Calculated properties

When a neutral Al vacancy (next to 1 P and 3 Sb) in Al5PSb4 (space group I-4) (40-atom cell, from the pure elements) is calculated with HSE (remark: doubtful: it includes the strain energy of another functional's geometry), the formation enthalpy is 3.73 eV.
When a neutral carbon vacancy in Au3NiKC6N6 (space group P312) (34-atom cell, μ_i = μ_i(pure element)) is calculated with GGA-PBEsol, the formation enthalpy is 3.00 eV.
We ran optB88-vdW on neutral boron at an interstitial site in Au4Mg4Ba3 (space group Immm) (33-atom cell, μ_i = μ_i(pure element)) (remark: doubtful: it includes the strain energy of another functional's geometry) and found that its formation enthalpy is 1.88 eV.
We ran PET-OMat-S (machine-learned potential) on a neutral Se-on-S antisite (site 1 of 4) in Cd3Zn5S4Se4 (space group P3m1) (48-atom cell, from the pure elements) and found that its formation enthalpy is 0.03 eV.